Simulation summary

* 3R-molybdenum disulfide in R3m, aluminum at an interstitial site: DD-RSH-CAM (remark: a lower state may be missing; a less sure level; may be too deep; this method missed its lab check) (+1/0) defect level above the top of the valence band 1.30 eV, (+1/0) defect level below the bottom of the conduction band 0.08 eV
* β-silicon nitride in P6_3/m, oxygen at an interstitial site, in its lowest form at each charge: r²SCAN (remark: a doubtful state; not checked against measurements) (0/-2) defect level above the top of the valence band 1.75 eV, rate of change with pressure of E_T − E_V for the (0/-2) level 4 meV/GPa, d(E_C − E_T)/dp, 0/-2 level 10 meV/GPa
* anatase (titanium dioxide), silicon at an interstitial site: HSE06 + a hydrogenic model with r2SCAN's band mass (remark: a lower state may be missing; the host's gap is unsure; this method missed its lab check) (+1/0) defect level above the top of the valence band 3.68 eV, (+1/0) defect level below the bottom of the conduction band 0.00 eV
* diamond cubic silicon, substitutional iridium, in its lowest form at each charge: HSE06 (+1/0) defect level above the top of the valence band 0.61 eV, rate of change with pressure of E_T − E_V for the (+1/0) level -2 meV/GPa, d(E_C − E_T)/dp, +1/0 level -16 meV/GPa [experiment: Si (Fd-3m): defect level below the conduction band = 0.62 eV (for Ir, donor, substitutional, DLTS)]
* monoclinic HfO2 in P21/c, interstitial Ir, net spin 1 μB at charge +4 and 0 μB at charge +3: HSE06 (remark: an unsure charge correction) (+4/+3) defect level above the top of the valence band 0.79 eV, (+4/+3) defect level below the bottom of the conduction band 4.93 eV
* 2H-tungsten disulfide, scandium at the tungsten position: G0W0@r2SCAN + r2SCAN+rVV10 relaxation energies (remark: less sure for a partly filled d or f shell; a charge may not be stable; an unsure finite-size correction; a doubtful quasiparticle; not converged with the cell's size; not checked against measurements) (-2/-3) defect level above the top of the valence band 1.70 eV
* monoclinic ordered Sc0.125Al0.875N in Cm, arsenic at the aluminum position, an ordered alloy, on the 2a site with 4 N neighbours at a mean 1.91 Å: G0W0@r2SCAN + r2SCAN relaxation energies (remark: a charge may not be stable; an unsure finite-size correction; the host's gap may be too narrow; not converged with the cell's size; not checked against measurements) (-2/-3) defect level above the top of the valence band 5.69 eV, (-3/-4) defect level above the top of the valence band 5.56 eV
* 2H-molybdenum ditelluride in P6_3/mmc, phosphorus at the tellurium position: r2SCAN+rVV10 with HSE06 band edges (remark: this method missed its lab check) (0/-1) defect level above the top of the valence band 0.27 eV, (0/-1) defect level below the bottom of the conduction band 0.92 eV
* tetragonal ordered Ge0.25Si0.75 in P-4m2, carbon at an interstitial site, an ordered alloy: HSE06 (remark: a lower state may be missing; this method missed its lab check) (+1/0) defect level above the top of the valence band 0.18 eV, (+1/0) defect level below the bottom of the conduction band 0.75 eV
* Ta3N5 in Cmcm, interstitial Mo: DD-RSH-CAM (remark: a lower state may be missing; less sure for a partly filled d or f shell; this method missed its lab check) (+4/+2) defect level above the top of the valence band 1.50 eV, (+4/+2) defect level below the bottom of the conduction band 0.80 eV
* zinc-blende Ge0.5Si0.5, silver at the germanium position: G0W0@r2SCAN + r2SCAN relaxation energies (remark: less sure for a partly filled d or f shell; not converged with the cell's size; not checked against measurements) (0/-1) defect level above the top of the valence band 0.65 eV
* cubic Y2O3 in Ia-3, As on O's site: HSE06 (remark: an unsure finite-size correction; the host's gap may be too narrow; not checked against measurements) (+5/+3) defect level above the top of the valence band 1.95 eV, (+5/+3) defect level below the bottom of the conduction band 3.70 eV
* 2H-aluminum nitride, gold at the aluminum position, in its lowest form at each charge: HSE06 (remark: not checked against measurements) (0/-1) defect level above the top of the valence band 1.99 eV, rate of change with pressure of E_T − E_V for the (0/-1) level 7 meV/GPa, d(E_C − E_T)/dp, 0/-1 level 37 meV/GPa
* vacancy of S beside a vacancy of S across the layer in free-standing monolayer SnS (puckered): rev-vdW-DF2 (remark: an unsure charge correction; such values missed their lab check) (+2/+1) defect level above the top of the valence band 0.31 eV, (+2/+1) defect level below the bottom of the conduction band 1.20 eV, ε(+2/+1) vs. vacuum -4.49 eV, (-1/-2) defect level above the top of the valence band 1.36 eV, (-1/-2) defect level below the bottom of the conduction band 0.15 eV, ε(-1/-2) vs. vacuum -3.43 eV
* cubic ordered InAs0.25P0.75 in P-43m, chlorine at the phosphorus position, an ordered alloy: G0W0@r2SCAN + r2SCAN+rVV10 relaxation energies (remark: not converged with the cell's size; not checked against measurements) (+2/0) defect level above the top of the valence band 1.01 eV
* baddeleyite (zirconia), tungsten at the zirconium position, net spin 1 μB at charge +1 and 2 μB at charge 0: r²SCAN (remark: this method missed its lab check) (+1/0) defect level above the top of the valence band 2.87 eV, (+1/0) defect level below the bottom of the conduction band 1.28 eV
* wurtzite GaN in P63mc, W on Ga's site, net spin 1 μB at charge +2 and 2 μB at charge +1: HISS (remark: this method missed its lab check) (+2/+1) defect level above the top of the valence band 2.13 eV, (+2/+1) defect level below the bottom of the conduction band 1.92 eV
* monoclinic gallium oxide, copper at the gallium position, in its lowest form at each charge: DD-r2SCAN (remark: not checked against measurements) (0/-1) defect level above the top of the valence band 2.78 eV, rate of change with pressure of E_T − E_V for the (0/-1) level 26 meV/GPa, d(E_C − E_T)/dp, 0/-1 level 19 meV/GPa
* cubic C (carbon) in Fd-3m, monovacancy, net spin 2 μB at charge 0 and 3 μB at charge -1, in a metastable form at charge 0: HISS (remark: this method missed its lab check) (0/-1) defect level above the top of the valence band 2.51 eV, (0/-1) defect level below the bottom of the conduction band 3.51 eV
* one additional In atom in an sp²-bonded amorphous BN network, mean over cells' lowest sites: HSE06 on r2SCAN geometries (remark: not checked against measurements; the glass is a bond-switching model; charge or spin leaves the guest in some cells; an electronic state is unsure; this method may prefer other sites; inside a band) (+3/+2) defect level above the top of the valence band -0.62 eV
* InSe (monolayer, freestanding) with CO in place of one selenium atom: rev-vdW-DF2 (remark: the same atoms are lower as another defect; such values missed their lab check) (+1/0) defect level above the top of the valence band 0.47 eV, (+1/0) defect level below the bottom of the conduction band 0.99 eV, ε(+1/0) vs. vacuum -5.68 eV, (0/-1) defect level above the top of the valence band 1.62 eV, (0/-1) defect level below the bottom of the conduction band -0.15 eV, ε(0/-1) vs. vacuum -4.54 eV
* extra In atom in borosilicate glass with four B to 15 Si, mean over cells' lowest sites: PBEsol on r2SCAN geometries (remark: not checked against measurements; the glass is a bond-switching model) (+1/0) defect level above the top of the valence band 4.42 eV
* Cl substituting for N in free-standing single-layer h-BN: r2SCAN+rVV10+SOC (remark: such values missed their lab check) (+2/+1) defect level above the top of the valence band -0.76 eV, ε(+2/+1) vs. vacuum -6.80 eV, (+1/0) defect level above the top of the valence band -0.26 eV, ε(+1/0) vs. vacuum -6.30 eV, (0/-1) defect level above the top of the valence band 4.78 eV, ε(0/-1) vs. vacuum -1.26 eV
* monoclinic InGaZnO4 (IGZO) in P2/m, mercury at the gallium position, with its cations ordered, net spin 1 μB at charge 0 and 0 μB at charge -1: r²SCAN (remark: this method missed its lab check) (0/-1) defect level above the top of the valence band 0.57 eV, (0/-1) defect level below the bottom of the conduction band 1.22 eV
* 1T-SnS2 (monolayer, free-standing), defect: Y adatom: r2SCAN+rVV10+SOC (remark: such values missed their lab check) (+2/+1) defect level above the top of the valence band -0.09 eV, (+2/+1) defect level below the bottom of the conduction band 2.05 eV, ε(+2/+1) vs. vacuum -7.20 eV
* rhombohedral ordered PbZr0.5Ti0.5O3 in R3m, chromium at the zirconium position: HSE06 (remark: less sure for a partly filled d or f shell; a charge may not be stable; the host's gap is unsure; this method missed its lab check) (+2/+1) defect level above the top of the valence band 0.74 eV, (+2/+1) defect level below the bottom of the conduction band 3.19 eV, (+1/0) defect level above the top of the valence band 0.88 eV, (+1/0) defect level below the bottom of the conduction band 3.05 eV, (0/-1) defect level above the top of the valence band 0.96 eV, (0/-1) defect level below the bottom of the conduction band 2.97 eV
* 3C-silicon carbide in F-43m, lanthanum at the silicon position: DD-RSH-CAM (remark: less sure for a partly filled d or f shell; this method missed its lab check) (+1/0) defect level above the top of the valence band 0.87 eV, (+1/0) defect level below the bottom of the conduction band 1.58 eV, (0/-1) defect level above the top of the valence band 1.48 eV, (0/-1) defect level below the bottom of the conduction band 0.96 eV
* zinc-blende aluminum phosphide, nitrogen at an interstitial site: DD-RSH-CAM (remark: a lower state may be missing; a charge may not be stable; this method missed its lab check) (+2/+1) defect level above the top of the valence band 0.39 eV, (+2/+1) defect level below the bottom of the conduction band 2.10 eV, (+1/0) defect level above the top of the valence band 0.59 eV, (+1/0) defect level below the bottom of the conduction band 1.90 eV
* cristobalite-like germanium diselenide in I-42d, hafnium at the germanium position: DD-RSH-CAM (remark: spin-orbit coupling matters here, and is left out; less sure for a partly filled d or f shell; a charge may not be stable) (+2/0) defect level above the top of the valence band 0.09 eV, (+2/0) defect level below the bottom of the conduction band 2.79 eV
* cubic CaF2 (calcium fluoride) in Fm-3m, tungsten at the calcium position: DD-RSH-CAM (remark: spin-orbit coupling matters here, and is left out; less sure for a partly filled d or f shell; the carriers may be the host's own; a charge may not be stable; the host's gap may be too wide) (+4/+3) defect level above the top of the valence band 4.03 eV, (+4/+3) defect level below the bottom of the conduction band 9.31 eV
* bixbyite In2O3 in Ia-3, interstitial Ru: DD-RSH-CAM + a hydrogenic model with r2SCAN's band mass (remark: a lower state may be missing; less sure for a partly filled d or f shell; the host's gap may be too wide; this method missed its lab check) (+2/+1) defect level above the top of the valence band 3.58 eV, (+2/+1) defect level below the bottom of the conduction band 0.10 eV, (+1/0) defect level above the top of the valence band 3.65 eV, (+1/0) defect level below the bottom of the conduction band 0.03 eV
* rutile SnO2 in P42/mnm, interstitial Ar: HSE06 (remark: the carriers may be the host's own; a lower state may be missing; the host's gap may be too narrow; this method missed its lab check) (+2/0) defect level above the top of the valence band 1.39 eV, (+2/0) defect level below the bottom of the conduction band 1.47 eV